{"formula": "LuBiO4", "sg": "P2/c", "xc": "HSE06", "remark": "doubtful", "transverse wave speed cT in a polycrystalline solid [km/s]": 1.702, "elastic-constant Debye temperature TD [K]": 247.0}
{"formula": "Ag₃AuIn₈", "sg": "Pm-3m", "xc": "PET-OMAD-S (machine-learned potential)", "transverse wave speed cT in a polycrystalline solid [km/s]": 1.177, "elastic-constant Debye temperature TD [K]": 138.8}